Computed values

BeCd2Te3 (space group P3m1) | PET-OMat-S (machine-learned potential) | average volume per atom: 31.6 Å³ per atom
SrCaTi2O6 (space group Fm-3m) | RPBE | average volume per atom: 12.3 Å³ per atom
Au5Pd3Sn8 (space group P-3m1), -0.75% biaxial strain in the (0001) plane | PET-MAD-S 1.6 (machine-learned potential) | average volume per atom: 21.6 Å³ per atom
RbNaH2O2 (space group Pm) | SevenNet-l3i5+D3(BJ) (machine-learned potential) | average volume per atom: 15.8 Å³ per atom